Computed values

Q: What does r2SCAN+rVV10 give for one W atom on substrate-free monolayer 1H-WSe₂ with an isolated O_Se point defect in the top Se sublayer (at the global energy minimum) (remark: a lower state that displaces an atom of the sheet isn't counted)?
A: The height above the sheet's mid-plane is -1.57 Å, the Bader charge of W is 0.90 e, the Hirshfeld moment of W is 0.00 μB, the net spin moment is 0 μB, the shortest W-W distance is 2.24 Å and the shortest W-Se distance is 2.39 Å.

Task: estimate the ωB97X-D3(BJ) result for the transition state of the gas-phase reaction Ru(C6H6) + C6H5OH → RuH(OC6H5)(C6H6) (triplet path; second reactant: a molecular model of a phenolic hydroxyl; surface modeled: an oxidised carbon mask, or a resist) (remark: another of the model's groups binds in the highest saddle, which may lie too low).
Answer: H-O distance (breaking bond) 1.47 Å, H-O Mayer bond order (breaking bond) 0.28, Ru-H distance (forming bond) 1.70 Å, Ru-H Mayer bond order (forming bond) 0.63, Ru-O distance (forming bond) 2.59 Å and Ru-O Mayer bond order (forming bond) 0.19

Task: estimate the B2GP-PLYP-D3(BJ)//ωB97X-D3(BJ) result for the electron-induced heterolysis WF₃(NH₂) → WF₃⁺ + NH₂⁻ in the gas phase (remark: not checked against measurements; a ground state's spin is unsure).
Answer: thermochemical threshold energy at 0 K 11.62 eV

Q: What does HSE06 give for hexagonal SrHgSn (P6₃mc) (r2SCAN-optimized geometry) (remark: its Fermi surface is small, so slight doping could change this greatly)?
A: The ballistic conductance per area (across the (0001) plane) is 0.0328 ×10¹⁵ S/m², the ballistic conductance per area (across the (10-10) plane) is 0.0451 ×10¹⁵ S/m², the ballistic conductance per area (across the (11-20) plane) is 0.0448 ×10¹⁵ S/m² and the ballistic conductance per area (across the (10-11) plane) is 0.0428 ×10¹⁵ S/m².

Q: What does LDA give for wurtzite Al0.75Sc0.25N with Zn on 4.17% of the cation sites and Hf on 4.17% of the cation sites (stress-free, one quasi-random Al32Sc12Hf2Zn2N48 cell)?
A: The static permittivity perpendicular to c (at fixed strain) is 9.78 and the static permittivity along c (at fixed strain) is 13.44.

Task: estimate the ωB97M-V//ωB97X-D3(BJ) result for the gas-phase dissociation Pd(allyl)2 → Pd(allyl) + allyl (remark: not checked against measurements).
Answer: bond dissociation energy at 0 K 2.87 eV

Q: What does r2SCAN+rVV10 give for Nd-doped polar orthorhombic ZrO₂ (Pca2₁) with Nd on 12.5% of cation sites and charge-compensating vacancies on 3.12% of O sites (σ = 0, Zr₂₈Nd₄O₆₂ SQS (one configuration), monodomain, direction 1 = longest axis, direction 3 = +P defined from the fluorite structure) (remark: the polar phase is strongly distorted)?
A: The clamped-ion piezoelectric constant e33 is 0.41 C/m², the internal-strain part of the piezoelectric constant e33 is -0.40 C/m² and the clamped-ion elastic constant C33 is 427 GPa.

Q: What does r2SCAN+rVV10 give for tetragonal (P42/nmc) ZrO2 with N on 3.12% of the anion sites and compensating vacancies on 1.56% of the O sites (stress-free, Zr32O61N2 cell) (remark: not checked against measurements)?
A: The mean optical permittivity is 5.22.